monoclinic Cd1 In6 Y3 Zn2 in #12, [010] axis strained uniaxially by -1% | PBEsol (remark: without LO-TO splitting) | highest-frequency Γ mode without LO–TO splitting: 192 1/cm
tetragonal Ag1 Au1 In2 in #123, under an applied pressure of 10 GPa | HSE06 (remark: without LO-TO splitting) | highest-frequency Γ mode without LO–TO splitting: 205 1/cm
hexagonal Au2 La1 Pd3 in #191 | PBEsol (remark: without LO-TO splitting) | highest-frequency Γ mode without LO–TO splitting: 246 1/cm
monoclinic Au1 Cu1 I4 Rb1 Tl1 in #5, [100] axis strained uniaxially by -0.5% | r2SCAN (remark: without LO-TO splitting) | highest-frequency Γ mode without LO–TO splitting: 240 1/cm
tetragonal Ge1 Hg2 P4 Sn1 in #82 | vdW-DF-C09 | volume: 23.9 A^3/atom
tetragonal Ga2 Ge1 Te1 in #122 | PET-MAD-S 1.6 (machine-learned potential) | bulk modulus K: 54 GPa
K6Au4BrCl in I4/mmm | r2SCAN+D4 (remark: doubtful) | one-third of the trace of the high-frequency dielectric tensor: 4.808 | isotropically averaged refractive index n(λ → ∞): 2.193
rhombohedral F6 La1 Rh1 in #148 | r2SCAN (remark: doubtful) | electron effective mass m*: 2.15 m0
trigonal Ba2 Ca1 Sb2 in #164 | LDA (remark: doubtful: the gap is so narrow that the bands may be inverted) | electron effective mass m*: 0.39 m0
monoclinic B1 Ga1 P4 Sb2 in #6 | r2SCAN (remark: without LO-TO splitting) | highest-frequency Γ mode without LO–TO splitting: 720 1/cm
rhombohedral Al1 B1 Ga2 P4 in #160, in the unit cell of Ga2AlBAs4 | AM05 | theoretical direct band gap: 0.689 eV
cubic perovskite BaMoO3 in #221 | WC | average DOS within approximately ±0.4 eV of the Fermi level: 0.399 states/eV per atom